Relaxed structures from a DFT study of an adlayer of C2H4 on Ir(100)

They can include metastable forms and reference structures, such as a clean host or a free molecule. Learned potentials proposed many of the starting structures, and made any amorphous part.

A slab (C6H12Ir80), relaxed in rev-vdW-DF2 with the first 48 atoms held:
98
Lattice="10.9144 0 0 0 10.9144 0 0 0 25" pbc="T T F"
Ir 0 0 6
Ir 2.729 0 6
Ir 5.457 0 6
Ir 8.186 0 6
Ir 0 2.729 6
Ir 2.729 2.729 6
Ir 5.457 2.729 6
Ir 8.186 2.729 6
Ir 0 5.457 6
Ir 2.729 5.457 6
Ir 5.457 5.457 6
Ir 8.186 5.457 6
Ir 0 8.186 6
Ir 2.729 8.186 6
Ir 5.457 8.186 6
Ir 8.186 8.186 6
Ir 1.364 1.364 7.929
Ir 4.093 1.364 7.929
Ir 6.822 1.364 7.929
Ir 9.55 1.364 7.929
Ir 1.364 4.093 7.929
Ir 4.093 4.093 7.929
Ir 6.822 4.093 7.929
Ir 9.55 4.093 7.929
Ir 1.364 6.822 7.929
Ir 4.093 6.822 7.929
Ir 6.822 6.822 7.929
Ir 9.55 6.822 7.929
Ir 1.364 9.55 7.929
Ir 4.093 9.55 7.929
Ir 6.822 9.55 7.929
Ir 9.55 9.55 7.929
Ir 0 0 9.859
Ir 2.729 0 9.859
Ir 5.457 0 9.859
Ir 8.186 0 9.859
Ir 0 2.729 9.859
Ir 2.729 2.729 9.859
Ir 5.457 2.729 9.859
Ir 8.186 2.729 9.859
Ir 0 5.457 9.859
Ir 2.729 5.457 9.859
Ir 5.457 5.457 9.859
Ir 8.186 5.457 9.859
Ir 0 8.186 9.859
Ir 2.729 8.186 9.859
Ir 5.457 8.186 9.859
Ir 8.186 8.186 9.859
Ir 1.371 1.371 11.822
Ir 4.086 1.365 11.836
Ir 6.815 1.354 11.816
Ir 9.556 1.363 11.797
Ir 1.36 4.093 11.824
Ir 4.098 4.099 11.844
Ir 6.825 4.091 11.82
Ir 9.546 4.098 11.819
Ir 1.37 6.813 11.826
Ir 6.814 6.832 11.839
Ir 9.546 6.817 11.819
Ir 4.087 9.548 11.824
Ir 9.553 9.549 11.8
Ir 1.363 9.552 11.806
Ir 6.823 9.552 11.818
Ir 4.1 6.815 11.868
Ir 8.21 0.005 13.627
Ir 10.911 0 13.633
Ir 5.478 2.713 13.63
Ir 8.194 2.704 13.625
Ir 10.893 2.721 13.629
Ir 10.901 5.46 13.635
Ir 2.702 8.199 13.641
Ir 8.211 8.206 13.625
Ir 10.913 8.19 13.633
Ir 2.704 10.907 13.638
Ir 2.724 2.745 13.699
Ir 2.708 5.437 13.706
Ir 5.501 5.439 13.702
Ir 8.176 5.456 13.692
Ir 5.459 8.23 13.695
Ir 5.455 10.901 13.691
C 2.721 3.343 15.758
C 2.602 4.828 15.761
C 6.118 5.339 15.754
C 7.604 5.443 15.756
C 5.466 8.845 15.752
C 5.441 10.334 15.755
H 5.746 4.374 16.128
H 1.633 5.196 16.124
H 1.863 2.814 16.196
H 3.668 2.965 16.169
H 8.125 4.577 16.187
H 3.43 5.358 16.249
H 5.6 6.177 16.239
H 7.994 6.384 16.17
H 4.568 8.379 16.185
H 6.387 8.416 16.174
H 4.522 10.771 16.17
H 6.337 10.805 16.184

A slab (C6H12Ir80), relaxed in rev-vdW-DF2 with the first 48 atoms held:
98
Lattice="10.9144 0 0 0 10.9144 0 0 0 25" pbc="T T F"
Ir 0 0 6
Ir 2.729 0 6
Ir 5.457 0 6
Ir 8.186 0 6
Ir 0 2.729 6
Ir 2.729 2.729 6
Ir 5.457 2.729 6
Ir 8.186 2.729 6
Ir 0 5.457 6
Ir 2.729 5.457 6
Ir 5.457 5.457 6
Ir 8.186 5.457 6
Ir 0 8.186 6
Ir 2.729 8.186 6
Ir 5.457 8.186 6
Ir 8.186 8.186 6
Ir 1.364 1.364 7.929
Ir 4.093 1.364 7.929
Ir 6.822 1.364 7.929
Ir 9.55 1.364 7.929
Ir 1.364 4.093 7.929
Ir 4.093 4.093 7.929
Ir 6.822 4.093 7.929
Ir 9.55 4.093 7.929
Ir 1.364 6.822 7.929
Ir 4.093 6.822 7.929
Ir 6.822 6.822 7.929
Ir 9.55 6.822 7.929
Ir 1.364 9.55 7.929
Ir 4.093 9.55 7.929
Ir 6.822 9.55 7.929
Ir 9.55 9.55 7.929
Ir 0 0 9.859
Ir 2.729 0 9.859
Ir 5.457 0 9.859
Ir 8.186 0 9.859
Ir 0 2.729 9.859
Ir 2.729 2.729 9.859
Ir 5.457 2.729 9.859
Ir 8.186 2.729 9.859
Ir 0 5.457 9.859
Ir 2.729 5.457 9.859
Ir 5.457 5.457 9.859
Ir 8.186 5.457 9.859
Ir 0 8.186 9.859
Ir 2.729 8.186 9.859
Ir 5.457 8.186 9.859
Ir 8.186 8.186 9.859
Ir 1.363 1.364 11.845
Ir 4.094 1.362 11.829
Ir 6.824 1.365 11.842
Ir 9.549 1.366 11.826
Ir 1.382 4.093 11.845
Ir 4.087 4.1 11.84
Ir 6.811 4.081 11.82
Ir 9.551 4.09 11.803
Ir 1.364 6.821 11.817
Ir 4.093 6.822 11.818
Ir 6.822 6.821 11.799
Ir 9.549 6.821 11.797
Ir 4.088 9.543 11.823
Ir 1.358 9.552 11.835
Ir 6.833 9.56 11.819
Ir 9.55 9.552 11.818
Ir 8.195 2.753 13.639
Ir 10.902 2.751 13.64
Ir 5.483 5.477 13.626
Ir 8.186 5.458 13.628
Ir 10.891 5.459 13.629
Ir 5.481 8.187 13.628
Ir 8.183 8.165 13.627
Ir 10.893 8.166 13.624
Ir 2.738 10.9 13.642
Ir 5.453 10.891 13.637
Ir 8.205 0 13.697
Ir 2.749 2.71 13.704
Ir 5.44 2.726 13.699
Ir 2.729 5.499 13.693
Ir 2.726 8.171 13.69
Ir 10.892 10.913 13.697
C 8.806 0.013 15.756
C 10.296 0.004 15.757
C 3.351 2.596 15.76
C 4.837 2.7 15.758
C 2.741 6.113 15.75
C 2.719 7.602 15.755
H 2.974 1.63 16.125
H 8.36 0.927 16.175
H 10.755 0.908 16.182
H 5.355 1.831 16.189
H 2.828 3.429 16.246
H 5.227 3.639 16.177
H 1.844 5.646 16.18
H 3.662 5.682 16.171
H 1.801 8.039 16.174
H 3.614 8.072 16.183
H 8.345 10.026 16.183
H 10.741 10.008 16.183

A slab (C6H12Ir80), relaxed in rev-vdW-DF2 with the first 48 atoms held:
98
Lattice="10.9144 0 0 0 10.9144 0 0 0 25" pbc="T T F"
Ir 0 0 6
Ir 2.729 0 6
Ir 5.457 0 6
Ir 8.186 0 6
Ir 0 2.729 6
Ir 2.729 2.729 6
Ir 5.457 2.729 6
Ir 8.186 2.729 6
Ir 0 5.457 6
Ir 2.729 5.457 6
Ir 5.457 5.457 6
Ir 8.186 5.457 6
Ir 0 8.186 6
Ir 2.729 8.186 6
Ir 5.457 8.186 6
Ir 8.186 8.186 6
Ir 1.364 1.364 7.929
Ir 4.093 1.364 7.929
Ir 6.822 1.364 7.929
Ir 9.55 1.364 7.929
Ir 1.364 4.093 7.929
Ir 4.093 4.093 7.929
Ir 6.822 4.093 7.929
Ir 9.55 4.093 7.929
Ir 1.364 6.822 7.929
Ir 4.093 6.822 7.929
Ir 6.822 6.822 7.929
Ir 9.55 6.822 7.929
Ir 1.364 9.55 7.929
Ir 4.093 9.55 7.929
Ir 6.822 9.55 7.929
Ir 9.55 9.55 7.929
Ir 0 0 9.859
Ir 2.729 0 9.859
Ir 5.457 0 9.859
Ir 8.186 0 9.859
Ir 0 2.729 9.859
Ir 2.729 2.729 9.859
Ir 5.457 2.729 9.859
Ir 8.186 2.729 9.859
Ir 0 5.457 9.859
Ir 2.729 5.457 9.859
Ir 5.457 5.457 9.859
Ir 8.186 5.457 9.859
Ir 0 8.186 9.859
Ir 2.729 8.186 9.859
Ir 5.457 8.186 9.859
Ir 8.186 8.186 9.859
Ir 1.366 1.376 11.849
Ir 4.083 1.371 11.828
Ir 6.824 1.365 11.817
Ir 9.556 1.359 11.816
Ir 1.356 4.086 11.843
Ir 4.101 4.1 11.843
Ir 6.83 4.092 11.835
Ir 9.541 4.094 11.835
Ir 1.374 6.815 11.828
Ir 4.091 6.81 11.849
Ir 6.816 6.827 11.816
Ir 9.548 6.821 11.817
Ir 4.086 9.548 11.805
Ir 9.553 9.548 11.797
Ir 1.371 9.552 11.805
Ir 6.818 9.552 11.797
Ir 5.468 2.705 13.632
Ir 10.903 5.481 13.632
Ir 0.002 8.193 13.632
Ir 2.726 8.202 13.644
Ir 5.456 8.214 13.629
Ir 8.19 8.21 13.62
Ir 0.002 10.887 13.628
Ir 2.731 10.898 13.644
Ir 5.455 10.907 13.632
Ir 8.182 10.891 13.62
Ir 2.744 2.744 13.706
Ir 8.2 2.692 13.691
Ir 10.873 2.719 13.695
Ir 2.713 5.441 13.707
Ir 5.499 5.467 13.695
Ir 8.172 5.494 13.691
C 8.778 2.42 15.735
C 10.247 2.669 15.747
C 6.125 5.514 15.747
C 7.593 5.766 15.735
C 2.832 3.355 15.76
C 2.625 4.83 15.76
H 8.508 1.394 16.023
H 7.862 6.792 16.023
H 3.822 3.044 16.121
H 1.634 5.142 16.12
H 10.841 1.86 16.197
H 10.525 3.649 16.162
H 5.848 4.533 16.161
H 5.53 6.322 16.199
H 2.042 2.773 16.253
H 8.167 3.14 16.295
H 8.206 5.047 16.295
H 3.415 5.412 16.253

A slab (C8H16Ir80), relaxed in rev-vdW-DF2 with the first 48 atoms held:
104
Lattice="10.9144 0 0 0 10.9144 0 0 0 25" pbc="T T F"
Ir 0 0 6
Ir 2.729 0 6
Ir 5.457 0 6
Ir 8.186 0 6
Ir 0 2.729 6
Ir 2.729 2.729 6
Ir 5.457 2.729 6
Ir 8.186 2.729 6
Ir 0 5.457 6
Ir 2.729 5.457 6
Ir 5.457 5.457 6
Ir 8.186 5.457 6
Ir 0 8.186 6
Ir 2.729 8.186 6
Ir 5.457 8.186 6
Ir 8.186 8.186 6
Ir 1.364 1.364 7.929
Ir 4.093 1.364 7.929
Ir 6.822 1.364 7.929
Ir 9.55 1.364 7.929
Ir 1.364 4.093 7.929
Ir 4.093 4.093 7.929
Ir 6.822 4.093 7.929
Ir 9.55 4.093 7.929
Ir 1.364 6.822 7.929
Ir 4.093 6.822 7.929
Ir 6.822 6.822 7.929
Ir 9.55 6.822 7.929
Ir 1.364 9.55 7.929
Ir 4.093 9.55 7.929
Ir 6.822 9.55 7.929
Ir 9.55 9.55 7.929
Ir 0 0 9.859
Ir 2.729 0 9.859
Ir 5.457 0 9.859
Ir 8.186 0 9.859
Ir 0 2.729 9.859
Ir 2.729 2.729 9.859
Ir 5.457 2.729 9.859
Ir 8.186 2.729 9.859
Ir 0 5.457 9.859
Ir 2.729 5.457 9.859
Ir 5.457 5.457 9.859
Ir 8.186 5.457 9.859
Ir 0 8.186 9.859
Ir 2.729 8.186 9.859
Ir 5.457 8.186 9.859
Ir 8.186 8.186 9.859
Ir 1.371 1.372 11.812
Ir 4.093 1.364 11.827
Ir 6.815 1.356 11.812
Ir 9.55 1.364 11.788
Ir 1.362 4.09 11.817
Ir 4.103 4.101 11.839
Ir 6.824 4.09 11.817
Ir 9.542 4.099 11.812
Ir 1.372 6.812 11.839
Ir 6.814 6.831 11.839
Ir 9.55 6.822 11.827
Ir 4.083 9.542 11.839
Ir 9.558 9.544 11.812
Ir 1.362 9.553 11.817
Ir 6.824 9.553 11.817
Ir 4.093 6.822 11.884
Ir 2.707 0.016 13.627
Ir 8.209 0.008 13.624
Ir 10.906 0.024 13.623
Ir 5.478 2.712 13.628
Ir 8.194 2.705 13.623
Ir 10.891 2.721 13.624
Ir 10.898 5.436 13.628
Ir 8.202 8.207 13.628
Ir 2.726 2.738 13.692
Ir 2.709 5.413 13.703
Ir 5.502 5.437 13.703
Ir 8.177 5.454 13.692
Ir 0.009 8.189 13.692
Ir 2.684 8.206 13.703
Ir 5.477 8.23 13.703
Ir 5.459 10.905 13.692
C 2.723 3.309 15.756
C 2.613 4.795 15.755
C 6.122 5.34 15.755
C 7.61 5.435 15.756
C 0.577 8.208 15.756
C 2.064 8.303 15.755
C 5.573 8.848 15.755
C 5.461 10.335 15.756
H 5.745 4.378 16.132
H 1.646 5.162 16.129
H 6.541 8.483 16.129
H 2.441 9.266 16.131
H 1.862 2.784 16.192
H 3.667 2.926 16.17
H 8.124 4.564 16.184
H 3.449 5.314 16.243
H 5.612 6.183 16.241
H 8.003 6.371 16.178
H 0.184 7.272 16.178
H 2.575 7.461 16.242
H 4.738 8.328 16.243
H 0.062 9.079 16.184
H 4.516 10.716 16.169
H 6.321 10.86 16.194

A slab (C8H16Ir80), relaxed in rev-vdW-DF2 with the first 48 atoms held:
104
Lattice="10.9144 0 0 0 10.9144 0 0 0 25" pbc="T T F"
Ir 0 0 6
Ir 2.729 0 6
Ir 5.457 0 6
Ir 8.186 0 6
Ir 0 2.729 6
Ir 2.729 2.729 6
Ir 5.457 2.729 6
Ir 8.186 2.729 6
Ir 0 5.457 6
Ir 2.729 5.457 6
Ir 5.457 5.457 6
Ir 8.186 5.457 6
Ir 0 8.186 6
Ir 2.729 8.186 6
Ir 5.457 8.186 6
Ir 8.186 8.186 6
Ir 1.364 1.364 7.929
Ir 4.093 1.364 7.929
Ir 6.822 1.364 7.929
Ir 9.55 1.364 7.929
Ir 1.364 4.093 7.929
Ir 4.093 4.093 7.929
Ir 6.822 4.093 7.929
Ir 9.55 4.093 7.929
Ir 1.364 6.822 7.929
Ir 4.093 6.822 7.929
Ir 6.822 6.822 7.929
Ir 9.55 6.822 7.929
Ir 1.364 9.55 7.929
Ir 4.093 9.55 7.929
Ir 6.822 9.55 7.929
Ir 9.55 9.55 7.929
Ir 0 0 9.859
Ir 2.729 0 9.859
Ir 5.457 0 9.859
Ir 8.186 0 9.859
Ir 0 2.729 9.859
Ir 2.729 2.729 9.859
Ir 5.457 2.729 9.859
Ir 8.186 2.729 9.859
Ir 0 5.457 9.859
Ir 2.729 5.457 9.859
Ir 5.457 5.457 9.859
Ir 8.186 5.457 9.859
Ir 0 8.186 9.859
Ir 2.729 8.186 9.859
Ir 5.457 8.186 9.859
Ir 8.186 8.186 9.859
Ir 1.364 1.364 11.818
Ir 4.093 1.364 11.818
Ir 6.821 1.364 11.818
Ir 9.55 1.364 11.818
Ir 1.364 4.093 11.83
Ir 4.093 4.093 11.83
Ir 6.822 4.093 11.83
Ir 9.55 4.093 11.83
Ir 1.365 6.822 11.818
Ir 4.093 6.822 11.818
Ir 6.822 6.822 11.818
Ir 9.55 6.822 11.818
Ir 1.364 9.55 11.83
Ir 4.093 9.55 11.83
Ir 6.822 9.55 11.83
Ir 9.55 9.55 11.83
Ir 2.729 0.005 13.629
Ir 8.186 0.005 13.629
Ir 2.728 2.724 13.629
Ir 8.185 2.724 13.629
Ir 0 5.462 13.629
Ir 5.457 5.462 13.629
Ir 0 8.181 13.629
Ir 5.457 8.181 13.629
Ir 0 0.017 13.697
Ir 5.457 0.017 13.697
Ir 0 2.711 13.697
Ir 5.457 2.711 13.697
Ir 2.729 5.475 13.697
Ir 8.186 5.475 13.697
Ir 2.728 8.168 13.697
Ir 8.186 8.168 13.697
C 0.007 0.619 15.756
C 5.462 0.619 15.756
C 5.45 2.11 15.756
C 10.909 2.11 15.756
C 2.732 6.076 15.756
C 8.191 6.076 15.756
C 2.723 7.567 15.756
C 8.183 7.567 15.756
H 0.92 0.176 16.178
H 4.56 0.159 16.186
H 6.374 0.175 16.179
H 10.021 0.158 16.187
H 0.895 2.57 16.187
H 4.537 2.554 16.178
H 6.351 2.57 16.187
H 9.996 2.553 16.178
H 1.829 5.618 16.185
H 3.643 5.63 16.18
H 7.288 5.619 16.186
H 9.102 5.629 16.18
H 1.811 8.013 16.179
H 3.624 8.025 16.186
H 7.272 8.014 16.18
H 9.086 8.024 16.185

A slab (C8H16Ir80), relaxed in rev-vdW-DF2 with the first 48 atoms held:
104
Lattice="10.9144 0 0 0 10.9144 0 0 0 25" pbc="T T F"
Ir 0 0 6
Ir 2.729 0 6
Ir 5.457 0 6
Ir 8.186 0 6
Ir 0 2.729 6
Ir 2.729 2.729 6
Ir 5.457 2.729 6
Ir 8.186 2.729 6
Ir 0 5.457 6
Ir 2.729 5.457 6
Ir 5.457 5.457 6
Ir 8.186 5.457 6
Ir 0 8.186 6
Ir 2.729 8.186 6
Ir 5.457 8.186 6
Ir 8.186 8.186 6
Ir 1.364 1.364 7.929
Ir 4.093 1.364 7.929
Ir 6.822 1.364 7.929
Ir 9.55 1.364 7.929
Ir 1.364 4.093 7.929
Ir 4.093 4.093 7.929
Ir 6.822 4.093 7.929
Ir 9.55 4.093 7.929
Ir 1.364 6.822 7.929
Ir 4.093 6.822 7.929
Ir 6.822 6.822 7.929
Ir 9.55 6.822 7.929
Ir 1.364 9.55 7.929
Ir 4.093 9.55 7.929
Ir 6.822 9.55 7.929
Ir 9.55 9.55 7.929
Ir 0 0 9.859
Ir 2.729 0 9.859
Ir 5.457 0 9.859
Ir 8.186 0 9.859
Ir 0 2.729 9.859
Ir 2.729 2.729 9.859
Ir 5.457 2.729 9.859
Ir 8.186 2.729 9.859
Ir 0 5.457 9.859
Ir 2.729 5.457 9.859
Ir 5.457 5.457 9.859
Ir 8.186 5.457 9.859
Ir 0 8.186 9.859
Ir 2.729 8.186 9.859
Ir 5.457 8.186 9.859
Ir 8.186 8.186 9.859
Ir 4.089 1.355 11.838
Ir 9.546 1.374 11.838
Ir 1.375 4.087 11.814
Ir 4.092 4.096 11.816
Ir 6.815 4.085 11.834
Ir 9.551 4.095 11.816
Ir 1.371 6.832 11.809
Ir 4.088 6.83 11.812
Ir 6.828 6.811 11.809
Ir 9.545 6.813 11.812
Ir 4.094 9.548 11.816
Ir 9.549 9.547 11.816
Ir 1.357 9.558 11.834
Ir 6.832 9.556 11.814
Ir 1.372 1.349 11.857
Ir 6.829 1.38 11.857
Ir 0.014 2.751 13.63
Ir 0.022 5.464 13.624
Ir 2.725 5.472 13.628
Ir 5.441 5.481 13.621
Ir 5.479 8.179 13.624
Ir 8.182 8.171 13.628
Ir 10.898 8.161 13.621
Ir 5.471 10.892 13.63
Ir 2.743 2.747 13.697
Ir 5.418 2.735 13.695
Ir 8.204 2.772 13.7
Ir 8.189 5.447 13.69
Ir 2.731 8.196 13.69
Ir 2.747 10.871 13.7
Ir 8.2 10.896 13.697
Ir 10.875 10.908 13.695
C 4.806 2.757 15.751
C 3.318 2.85 15.757
C 8.315 3.391 15.752
C 8.208 4.876 15.754
C 2.75 8.766 15.754
C 2.857 10.252 15.752
C 8.775 10.792 15.757
C 10.262 10.885 15.751
H 9.282 3.02 16.123
H 2.934 3.813 16.123
H 8.39 9.83 16.123
H 3.825 10.621 16.123
H 8.259 0.715 16.243
H 10.655 0.907 16.177
H 5.198 1.821 16.176
H 2.802 2.013 16.243
H 7.48 2.872 16.242
H 5.31 3.632 16.187
H 7.267 5.264 16.17
H 9.073 5.399 16.184
H 3.615 8.242 16.184
H 1.808 8.379 16.169
H 10.766 10.01 16.187
H 2.022 10.771 16.242

A slab (C8H16Ir80), relaxed in rev-vdW-DF2 with the first 48 atoms held:
104
Lattice="10.9144 0 0 0 10.9144 0 0 0 25" pbc="T T F"
Ir 0 0 6
Ir 2.729 0 6
Ir 5.457 0 6
Ir 8.186 0 6
Ir 0 2.729 6
Ir 2.729 2.729 6
Ir 5.457 2.729 6
Ir 8.186 2.729 6
Ir 0 5.457 6
Ir 2.729 5.457 6
Ir 5.457 5.457 6
Ir 8.186 5.457 6
Ir 0 8.186 6
Ir 2.729 8.186 6
Ir 5.457 8.186 6
Ir 8.186 8.186 6
Ir 1.364 1.364 7.929
Ir 4.093 1.364 7.929
Ir 6.822 1.364 7.929
Ir 9.55 1.364 7.929
Ir 1.364 4.093 7.929
Ir 4.093 4.093 7.929
Ir 6.822 4.093 7.929
Ir 9.55 4.093 7.929
Ir 1.364 6.822 7.929
Ir 4.093 6.822 7.929
Ir 6.822 6.822 7.929
Ir 9.55 6.822 7.929
Ir 1.364 9.55 7.929
Ir 4.093 9.55 7.929
Ir 6.822 9.55 7.929
Ir 9.55 9.55 7.929
Ir 0 0 9.859
Ir 2.729 0 9.859
Ir 5.457 0 9.859
Ir 8.186 0 9.859
Ir 0 2.729 9.859
Ir 2.729 2.729 9.859
Ir 5.457 2.729 9.859
Ir 8.186 2.729 9.859
Ir 0 5.457 9.859
Ir 2.729 5.457 9.859
Ir 5.457 5.457 9.859
Ir 8.186 5.457 9.859
Ir 0 8.186 9.859
Ir 2.729 8.186 9.859
Ir 5.457 8.186 9.859
Ir 8.186 8.186 9.859
Ir 1.365 1.381 11.839
Ir 4.087 1.367 11.836
Ir 6.821 1.36 11.824
Ir 9.556 1.363 11.808
Ir 1.354 4.086 11.839
Ir 4.1 4.1 11.844
Ir 6.831 4.09 11.834
Ir 9.543 4.095 11.832
Ir 1.375 6.809 11.82
Ir 6.809 6.832 11.831
Ir 9.547 6.815 11.811
Ir 4.086 9.548 11.818
Ir 9.554 9.547 11.789
Ir 1.37 9.551 11.796
Ir 6.817 9.552 11.808
Ir 4.099 6.815 11.864
Ir 5.468 2.716 13.633
Ir 10.904 5.48 13.63
Ir 0.002 8.191 13.626
Ir 2.702 8.2 13.638
Ir 8.211 8.207 13.614
Ir 0.001 10.888 13.623
Ir 2.706 10.903 13.635
Ir 8.205 10.891 13.612
Ir 2.742 2.744 13.705
Ir 8.202 2.69 13.689
Ir 10.874 2.72 13.694
Ir 2.711 5.44 13.707
Ir 5.5 5.448 13.702
Ir 8.176 5.49 13.691
Ir 5.454 8.232 13.693
Ir 5.453 10.9 13.688
C 8.777 2.409 15.731
C 10.245 2.674 15.745
C 7.6 5.716 15.738
C 5.431 8.851 15.749
C 2.833 3.349 15.759
C 2.627 4.825 15.76
C 6.142 5.407 15.75
C 5.433 10.341 15.753
H 8.527 1.376 16.015
H 7.834 6.748 16.035
H 3.825 3.04 16.121
H 5.916 4.395 16.119
H 1.636 5.135 16.121
H 10.847 1.874 16.201
H 10.51 3.659 16.159
H 4.518 8.404 16.168
H 6.335 8.406 16.19
H 4.524 10.795 16.172
H 6.337 10.792 16.187
H 2.044 2.768 16.255
H 8.157 3.115 16.301
H 8.243 5.019 16.293
H 3.417 5.404 16.258
H 5.516 6.157 16.253

A slab (C10H20Ir80), relaxed in rev-vdW-DF2 with the first 48 atoms held:
110
Lattice="10.9144 0 0 0 10.9144 0 0 0 25" pbc="T T F"
Ir 0 0 6
Ir 2.729 0 6
Ir 5.457 0 6
Ir 8.186 0 6
Ir 0 2.729 6
Ir 2.729 2.729 6
Ir 5.457 2.729 6
Ir 8.186 2.729 6
Ir 0 5.457 6
Ir 2.729 5.457 6
Ir 5.457 5.457 6
Ir 8.186 5.457 6
Ir 0 8.186 6
Ir 2.729 8.186 6
Ir 5.457 8.186 6
Ir 8.186 8.186 6
Ir 1.364 1.364 7.929
Ir 4.093 1.364 7.929
Ir 6.822 1.364 7.929
Ir 9.55 1.364 7.929
Ir 1.364 4.093 7.929
Ir 4.093 4.093 7.929
Ir 6.822 4.093 7.929
Ir 9.55 4.093 7.929
Ir 1.364 6.822 7.929
Ir 4.093 6.822 7.929
Ir 6.822 6.822 7.929
Ir 9.55 6.822 7.929
Ir 1.364 9.55 7.929
Ir 4.093 9.55 7.929
Ir 6.822 9.55 7.929
Ir 9.55 9.55 7.929
Ir 0 0 9.859
Ir 2.729 0 9.859
Ir 5.457 0 9.859
Ir 8.186 0 9.859
Ir 0 2.729 9.859
Ir 2.729 2.729 9.859
Ir 5.457 2.729 9.859
Ir 8.186 2.729 9.859
Ir 0 5.457 9.859
Ir 2.729 5.457 9.859
Ir 5.457 5.457 9.859
Ir 8.186 5.457 9.859
Ir 0 8.186 9.859
Ir 2.729 8.186 9.859
Ir 5.457 8.186 9.859
Ir 8.186 8.186 9.859
Ir 4.086 1.373 11.828
Ir 6.821 1.366 11.817
Ir 9.563 1.358 11.822
Ir 1.355 4.086 11.84
Ir 4.102 4.1 11.84
Ir 6.83 4.09 11.83
Ir 9.541 4.096 11.83
Ir 1.371 6.813 11.828
Ir 6.808 6.828 11.822
Ir 9.55 6.82 11.817
Ir 4.088 9.549 11.809
Ir 9.557 9.547 11.8
Ir 1.369 9.552 11.809
Ir 6.815 9.553 11.8
Ir 1.356 1.376 11.854
Ir 4.101 6.81 11.854
Ir 5.468 2.715 13.631
Ir 10.904 5.471 13.631
Ir 2.727 8.195 13.627
Ir 8.188 8.206 13.604
Ir 2.73 10.905 13.627
Ir 8.184 10.895 13.604
Ir 2.744 2.745 13.705
Ir 8.198 2.693 13.688
Ir 10.873 2.738 13.7
Ir 2.713 5.441 13.705
Ir 5.499 5.448 13.7
Ir 8.174 5.493 13.688
Ir 0.004 8.197 13.686
Ir 5.454 8.231 13.691
Ir 0.003 10.87 13.691
Ir 5.454 10.903 13.686
C 8.771 2.458 15.734
C 10.229 2.777 15.747
C 6.141 5.41 15.747
C 7.599 5.73 15.734
C 5.435 8.852 15.746
C 0.022 10.249 15.746
C 2.836 3.354 15.759
C 2.621 4.831 15.759
C 0.021 8.757 15.75
C 5.436 10.344 15.75
H 8.551 1.421 16.029
H 7.819 6.767 16.028
H 3.831 3.054 16.118
H 10.447 3.791 16.115
H 5.924 4.396 16.116
H 1.626 5.131 16.118
H 0.929 8.303 16.172
H 10.032 8.306 16.185
H 4.522 8.405 16.168
H 6.338 8.408 16.19
H 0.934 10.697 16.168
H 10.034 10.693 16.189
H 4.528 10.798 16.172
H 6.339 10.795 16.185
H 10.86 2.032 16.255
H 2.053 2.772 16.264
H 8.125 3.144 16.298
H 8.246 5.045 16.298
H 3.404 5.414 16.264
H 5.511 6.154 16.254

A slab (C10H20Ir80), relaxed in rev-vdW-DF2 with the first 48 atoms held:
110
Lattice="10.9144 0 0 0 10.9144 0 0 0 25" pbc="T T F"
Ir 0 0 6
Ir 2.729 0 6
Ir 5.457 0 6
Ir 8.186 0 6
Ir 0 2.729 6
Ir 2.729 2.729 6
Ir 5.457 2.729 6
Ir 8.186 2.729 6
Ir 0 5.457 6
Ir 2.729 5.457 6
Ir 5.457 5.457 6
Ir 8.186 5.457 6
Ir 0 8.186 6
Ir 2.729 8.186 6
Ir 5.457 8.186 6
Ir 8.186 8.186 6
Ir 1.364 1.364 7.929
Ir 4.093 1.364 7.929
Ir 6.822 1.364 7.929
Ir 9.55 1.364 7.929
Ir 1.364 4.093 7.929
Ir 4.093 4.093 7.929
Ir 6.822 4.093 7.929
Ir 9.55 4.093 7.929
Ir 1.364 6.822 7.929
Ir 4.093 6.822 7.929
Ir 6.822 6.822 7.929
Ir 9.55 6.822 7.929
Ir 1.364 9.55 7.929
Ir 4.093 9.55 7.929
Ir 6.822 9.55 7.929
Ir 9.55 9.55 7.929
Ir 0 0 9.859
Ir 2.729 0 9.859
Ir 5.457 0 9.859
Ir 8.186 0 9.859
Ir 0 2.729 9.859
Ir 2.729 2.729 9.859
Ir 5.457 2.729 9.859
Ir 8.186 2.729 9.859
Ir 0 5.457 9.859
Ir 2.729 5.457 9.859
Ir 5.457 5.457 9.859
Ir 8.186 5.457 9.859
Ir 0 8.186 9.859
Ir 2.729 8.186 9.859
Ir 5.457 8.186 9.859
Ir 8.186 8.186 9.859
Ir 1.377 1.375 11.831
Ir 6.808 1.352 11.833
Ir 9.549 1.363 11.818
Ir 1.368 4.095 11.807
Ir 4.104 4.084 11.833
Ir 6.816 4.094 11.806
Ir 9.54 4.084 11.8
Ir 1.366 6.819 11.82
Ir 4.092 6.823 11.827
Ir 6.822 6.84 11.829
Ir 9.549 6.823 11.799
Ir 1.355 9.547 11.83
Ir 6.83 9.541 11.832
Ir 4.081 9.559 11.838
Ir 9.562 9.552 11.824
Ir 4.093 1.365 11.881
Ir 8.199 -0.001 13.621
Ir 10.898 2.751 13.616
Ir 10.895 5.438 13.607
Ir 5.478 5.47 13.625
Ir 8.189 5.455 13.613
Ir 2.717 8.173 13.631
Ir 0.008 0.031 13.689
Ir 5.501 2.748 13.701
Ir 8.175 2.732 13.688
Ir 2.713 2.777 13.702
Ir 2.729 5.447 13.689
Ir 10.9 8.147 13.686
Ir 5.442 8.194 13.697
Ir 8.229 8.176 13.693
Ir 2.683 10.904 13.704
Ir 5.473 10.873 13.704
C 0.572 0.253 15.738
C 10.332 7.865 15.73
C 8.864 8.134 15.743
C 7.608 2.733 15.752
C 6.121 2.839 15.754
C 2.632 3.407 15.753
C 2.738 4.895 15.753
C 5.356 8.767 15.757
C 5.541 10.247 15.755
C 2.034 10.869 15.752
H 0.333 1.282 16.042
H 10.58 6.831 16.013
H 1.669 3.041 16.137
H 5.752 3.804 16.132
H 4.372 8.443 16.125
H 2.268 9.859 16.124
H 6.524 10.566 16.132
H 7.995 1.791 16.167
H 5.607 2.001 16.242
H 3.472 2.892 16.239
H 8.13 3.596 16.189
H 3.681 5.282 16.166
H 1.877 5.413 16.199
H 8.261 7.337 16.203
H 6.157 8.198 16.247
H 8.602 9.12 16.156
H 4.733 10.807 16.247
H 2.652 0.711 16.257
H 0.039 8.568 16.301
H 10.85 10.463 16.29
